Calculated properties

## dimerized Si(100) (2×1) with a monolayer of F, one on each dimer atom, N atom (bonded to 2 C and Ta; one of 4 alike) of intact adsorbed Ta(NMe2)5, surface coverage 0.85 nm⁻²
PBEsol ΔSCF on r2SCAN+rVV10 geometries results
remark: not checked against measurements; at best metastable, as a reacted form is lower
core-level N 1s binding-energy shift (relative to N bonded to 2 C and Ta in gaseous Ta(NMe2)5, a mean over 5 such atoms): 0.89 eV

## β-Si₃N₄(0001) slab terminated by 6.0 NH₂ and 6.0 NH per square nanometer of surface, N atom (in a molecule with no bond to the surface; bonded to H, N and C; donating an H bond to N) of intact adsorbed benzotriazole, surface coverage 0.67 nm⁻²
PBEsol ΔSCF on r2SCAN+rVV10 geometries results
remark: not checked against measurements
core-level N 1s binding-energy shift (relative to N bonded to H, C and N in gaseous benzotriazole): -2.30 eV

## hydroxylated α-cristobalite SiO₂(101) (single silanols, 4.9 OH/nm²), N atom (in C7H12HfNS; bonded to 2 C and Hf) of the adsorbed product of the step O-Hf(C5H5)(NMe2)2* + H2S → O-Hf(C5H5)(NMe2)(SH)* + HNMe2 (earlier: HfCp(NMe2)3 binds at O-H and loses NMe2 as HNMe2), surface coverage 0.61 nm⁻²
HSE06 ΔSCF on r2SCAN+rVV10 geometries results
remark: not checked against measurements; the product may have lower forms
core-level N 1s binding-energy shift (relative to N bonded to 2 C and Hf in gaseous HfCp(NMe2)3, a mean over 3 such atoms): 0.59 eV

## SiO₂/Al₀.₂₅Ga₀.₇₅N structure with polar interfaces, N atom (bonded to 1 H at 1.02 Å and 3 Ga at 1.92 to 1.93 Å; 0.5 Å from the defect's centre; 0.9 Å into the Al0.25Ga0.75N from the interface at the N face (000-1) of Al0.25Ga0.75N) at an N dangling bond (backed by three Ga) with added H (charge +1; spin moment 1 μB; 0.4 Å into the Al0.25Ga0.75N from the interface at the N face (000-1) of Al0.25Ga0.75N) in a stack
HSE06 ΔSCF results
remark: atoms' shifts narrowly missed their lab check; one small model of the interface; the mean of any spin-split line; its carriers may lie in a trap of the stack's own
core-level N 1s binding-energy shift (relative to the same atom without the defect): 0.63 eV

## monoclinic HfO₂(1̄11) hydroxylated to 2.3 bridged and 2.3 terminal OH groups/nm², N atom (in C10H24N3W; bonded to C and W, and to Hf of the surface) of the adsorbed product of the step O-H* + W(NtBu)2(NMe2)2 → O-W(NtBu)2(NMe2)* + HNMe2, surface coverage 0.76 nm⁻²
HSE06 ΔSCF on r2SCAN+rVV10 geometries results
remark: not checked against measurements; the product may have lower forms
core-level N 1s binding-energy shift (relative to N bonded to C and W in gaseous W(NtBu)2(NMe2)2): -0.17 eV

## Al2O3 on GaN(0001), N atom (bonded to 3 Ga at 1.92 to 1.93 Å; 2.2 Å from the defect's centre; 6.1 Å into the GaN from the interface at the N face (000-1) of GaN) at a Ga vacancy (charge 0; spin moment 3 μB; 6.1 Å into the GaN from the interface at the Ga face (0001) of GaN) in a stack
r2SCAN ΔSCF on HSE06 geometries results
remark: atoms' shifts narrowly missed their lab check; one small model of the interface; the glass has partly ordered; the mean of any spin-split line
core-level N 1s binding-energy shift (relative to the mean line inside the GaN without the defect): -1.21 eV

## bare (010) face of beta-Ga₂O₃, N atom (in C6H18HfN3; bonded to 2 C and Hf) of the adsorbed product of the step Hf(NMe2)4 → Hf(NMe2)3* + NMe2*, surface coverage 0.73 nm⁻²
PBEsol ΔSCF on r2SCAN+rVV10 geometries results
remark: not checked against measurements; the surface is metastable, as it has a lower form; the product may have lower forms
core-level N 1s binding-energy shift (relative to N bonded to 2 C and Hf in gaseous Hf(NMe2)4): 0.94 eV

## gallium nitride, (V_N–In_Ga) defect complex, charge +3, atom: N with 3 Ga at 1.92 to 1.97 Å and 1 In at 2.07 Å, 2.1 Å from the defect
r2SCAN ΔSCF results
remark: such values missed their lab check
core-level N 1s binding-energy shift (relative to the perfect crystal): 1.09 eV
initial-state part of the N 1s shift (relative to the perfect crystal): 1.30 eV
final-state (screening) part of the N 1s shift (relative to the perfect crystal): -0.21 eV

## boron nitride (space group F4̄3m), (Hᵢ–C_B) defect complex, charge -2, atom: N with 1 C at 1.47 Å and 3 B at 1.51 to 1.62 Å, 1.5 Å from the defect
r2SCAN ΔSCF results
remark: such values missed their lab check
core-level N 1s binding-energy shift (relative to the perfect crystal): -0.69 eV
initial-state part of the N 1s shift (relative to the perfect crystal): -0.60 eV
final-state (screening) part of the N 1s shift (relative to the perfect crystal): -0.09 eV

## bare Cu(111), N atom (in C2H6N; bonded to 2 C, and to 2 Cu of the surface; one of 2 alike) of the adsorbed product of the step Ti(NMe2)3* → Ti(NMe2)2* + NMe2* (earlier: Ti(NMe2)4 dissociates at its bond to NMe2), coverage 1.14 per nm²
r2SCAN ΔSCF on r2SCAN+rVV10 geometries results
remark: not checked against measurements; the product may have lower forms
core-level N 1s binding-energy shift (relative to N bonded to 2 C and Ti in gaseous Ti(NMe2)4, after adding the adsorbate-free surface's work function): -0.24 eV
initial-state part of the N 1s shift (relative to N bonded to 2 C and Ti in gaseous Ti(NMe2)4, after adding the adsorbate-free surface's work function): 2.10 eV
final-state (screening) part of the N 1s shift (relative to N bonded to 2 C and Ti in gaseous Ti(NMe2)4, after adding the adsorbate-free surface's work function): -2.34 eV

## Si₃N₄/Al₀.₂₅Ga₀.₇₅N structure with polar interfaces, N atom (bonded to 4 Si at 1.75 to 1.93 Å; 2.1 Å from the defect's centre; 4.2 Å into the amorphous Si3N4 from the interface at the N face (000-1) of Al0.25Ga0.75N) at an N vacancy (charge +1; 4.0 Å into the amorphous Si3N4 from the interface at the N face (000-1) of Al0.25Ga0.75N) in a stack
PBEsol ΔSCF on HSE06 geometries results
remark: atoms' shifts narrowly missed their lab check; one small model of the interface
core-level N 1s binding-energy shift (relative to the same atom without the defect): 1.75 eV
initial-state part of the N 1s shift (relative to the same atom without the defect): 2.09 eV
final-state (screening) part of the N 1s shift (relative to the same atom without the defect): -0.34 eV

## hydroxylated (001) face of anatase-phase TiO₂ bearing 4.7 terminal OH groups per square nanometer, N atom (bonded to H, C and N; donating an H bond to O) of intact adsorbed 1,2,4-triazole, surface coverage 0.78 nm⁻²
PBEsol ΔSCF on r2SCAN+rVV10 geometries results
remark: not checked against measurements; the real surface's full reconstruction is left out
core-level N 1s binding-energy shift (relative to N bonded to H, C and N in gaseous triazole): -0.86 eV

## adsorbate-free Mo (110) facet, N atom (bonded to 2 C and Al, and to Mo of the surface; one of 3 alike) of intact adsorbed Al(NMe2)3, surface coverage 0.89 nm⁻²
PBEsol ΔSCF on r2SCAN+rVV10 geometries results
remark: not checked against measurements
core-level N 1s binding-energy shift (relative to N bonded to 2 C and Al in gaseous Al(NMe2)3, after adding the adsorbate-free surface's work function): 0.09 eV

## fully strained Al₀.₂₅Ga₀.₇₅N epilayer on GaN(0001), N atom (bonded to 1 Al at 1.90 Å and 3 Ga at 1.95 to 2.00 Å; 3.1 Å from the defect's centre; 1.6 Å into the Al0.25Ga0.75N from the interface at the N face (000-1) of GaN) at an N vacancy (charge 0; spin moment 1 μB; 1.6 Å into the Al0.25Ga0.75N from the interface at the N face (000-1) of GaN) in a stack
HSE06 ΔSCF results
remark: atoms' shifts narrowly missed their lab check; one small model of the interface; the alloy is an ordered stand-in; the mean of any spin-split line
core-level N 1s binding-energy shift (relative to the same atom without the defect): 0.00 eV

## Si4O5N2 on Si(001), N atom (bonded to 3 Si at 1.70 to 1.72 Å; 4.7 Å from the defect's centre; 3.7 Å into the amorphous Si4O5N2 from the other interface) at interstitial H (charge -1; 4.2 Å into the amorphous Si4O5N2 from the interface) in a stack
r2SCAN ΔSCF on HSE06 geometries results
remark: atoms' shifts narrowly missed their lab check; one small model of the interface
core-level N 1s binding-energy shift (relative to the same atom without the defect): -0.35 eV

## Si2N2O on Si(001), N atom (bonded to 3 Si at 1.74 to 1.80 Å; 1.5 Å from the defect's centre; 4.6 Å into the amorphous Si2N2O from the interface) at an N vacancy (charge +1; 4.6 Å into the amorphous Si2N2O from the interface) in a stack
r2SCAN ΔSCF on HSE06 geometries results
remark: atoms' shifts narrowly missed their lab check; one small model of the interface
core-level N 1s binding-energy shift (relative to the same atom without the defect): 1.10 eV

## MgO (space group Fm-3m), B on Mg's site next to N on O's site, charge -2, atom: N with 1 B at 1.34 Å and 5 Mg at 2.07 to 2.18 Å, part of the defect
r2SCAN ΔSCF results
remark: such values missed their lab check
core-level N 1s binding-energy shift (relative to N on O's site at charge -1): 1.75 eV
initial-state part of the N 1s shift (relative to N on O's site at charge -1): 1.56 eV
final-state (screening) part of the N 1s shift (relative to N on O's site at charge -1): 0.19 eV

## bare Ge(100), with buckled dimers (p(2×2)), N atom (bonded to 2 C and Hf) of intact adsorbed HfCp(NMe2)3, coverage 0.78 per nm²
r2SCAN ΔSCF on r2SCAN+rVV10 geometries results
remark: not checked against measurements; partly dissociated, with a bond stretched by over 18%
core-level N 1s binding-energy shift (relative to N bonded to 2 C and Hf in gaseous HfCp(NMe2)3, a mean over 3 such atoms): 0.12 eV
initial-state part of the N 1s shift (relative to N bonded to 2 C and Hf in gaseous HfCp(NMe2)3, a mean over 3 such atoms): 1.74 eV
final-state (screening) part of the N 1s shift (relative to N bonded to 2 C and Hf in gaseous HfCp(NMe2)3, a mean over 3 such atoms): -1.62 eV

## SiO₂/GaN structure with polar interfaces, N atom (bonded to 4 Ga at 1.93 to 1.97 Å; 3.9 Å from the defect's centre; 1.4 Å into the GaN from the interface at the Ga face (0001) of GaN) at an O vacancy with added 2 F (charge 0; 0.9 Å into the amorphous SiO2 from the interface at the Ga face (0001) of GaN) in a stack
PBEsol ΔSCF on HSE06 geometries results
remark: atoms' shifts narrowly missed their lab check; one small model of the interface
core-level N 1s binding-energy shift (relative to the same atom without the defect): -0.27 eV
initial-state part of the N 1s shift (relative to the same atom without the defect): -0.45 eV
final-state (screening) part of the N 1s shift (relative to the same atom without the defect): 0.18 eV

## pristine (010) facet of Pnma NiSi (smallest lattice constant b), N atom (in C6H18N3Sn; bonded to 2 C and Sn, and to Si of the surface; N-C 1.49 Å, N-Sn 2.30 Å, N-surface Si 1.89 Å) of reacted Sn(NMe2)4 (split into C6H18N3Sn (on Ni and Si) and C2H6N (on Si)), surface coverage 0.44 nm⁻²
PBEsol ΔSCF on r2SCAN+rVV10 geometries results
remark: not checked against measurements; the thin slab distorts; the surface is metastable, as it has a lower form; other products may be lower
core-level N 1s binding-energy shift (relative to N bonded to 2 C and Sn in gaseous Sn(NMe2)4, after adding the adsorbate-free surface's work function): 0.73 eV

## Al₂O₃ on (0001) Al₀.₂₅Ga₀.₇₅N, N atom (bonded to 2 Al at 1.89 to 1.90 Å and 2 Ga at 1.96 to 1.97 Å; 3.2 Å from the defect's centre; 4.1 Å into the Al0.25Ga0.75N from the interface at the Ga face (0001) of Al0.25Ga0.75N) at an N vacancy (charge 0; spin moment 1 μB; 4.0 Å into the Al0.25Ga0.75N from the interface at the Ga face (0001) of Al0.25Ga0.75N) in a stack
r2SCAN ΔSCF on HSE06 geometries results
remark: atoms' shifts narrowly missed their lab check; one small model of the interface; the glass has partly ordered; the mean of any spin-split line
core-level N 1s binding-energy shift (relative to the same atom without the defect): -0.21 eV

## ZnO(101̄0) (wurtzite, clean surface), N atom (in C9H17N2Zr; bonded to 2 C and Zr, and to Zn of the surface; one of 2 alike) of the adsorbed product of the step ZrCp(NMe2)3 → Zr(C5H5)(NMe2)2* + NMe2*, surface coverage 0.75 nm⁻²
HSE06 ΔSCF on r2SCAN+rVV10 geometries results
remark: not checked against measurements; the product may have lower forms
core-level N 1s binding-energy shift (relative to N bonded to 2 C and Zr in gaseous ZrCp(NMe2)3, a mean over 3 such atoms): 0.88 eV

## SiO2 on Si3N4, N atom (bonded to 1 H at 1.01 Å and 2 Si at 1.71 to 1.75 Å; 5.1 Å from the defect's centre; 2.9 Å into the amorphous Si3N4 from the other interface) at an N vacancy (charge -1; 5.8 Å into the amorphous Si3N4 from the interface) in a stack
r2SCAN ΔSCF on HSE06 geometries results
remark: atoms' shifts narrowly missed their lab check; one small model of the interface; a lower structure may be missing
core-level N 1s binding-energy shift (relative to the same atom without the defect): -0.17 eV

## Si3N4 on the polar faces of GaN, N atom (bonded to 4 Ga at 1.94 to 1.99 Å; 3.1 Å from the defect's centre; 6.0 Å into the GaN from the interface at the N face (000-1) of GaN) at an N vacancy (charge 0; spin moment 1 μB; 6.0 Å into the GaN from the interface at the N face (000-1) of GaN) in a stack
HSE06 ΔSCF results
remark: atoms' shifts narrowly missed their lab check; one small model of the interface; the mean of any spin-split line
core-level N 1s binding-energy shift (relative to the mean line inside the GaN without the defect): 0.00 eV